{"formula": "LaPdSbO6", "sg": "P312", "case": "Fe at the Sb position (Fe_{Sb})", "xc": "r²SCAN with HSE06 band edges", "full width at half maximum of the emission band at 300 K for hole capture at charge -1 [eV]": 0.42}
{"formula": "ordered ZnTe0.2Se0.8", "sg": "I-4m2", "case": "native Se interstitial (Se_{i})", "xc": "r²SCAN with HSE06 band edges", "PL FWHM (300 K, electron capture, initial charge +1) [eV]": 0.31}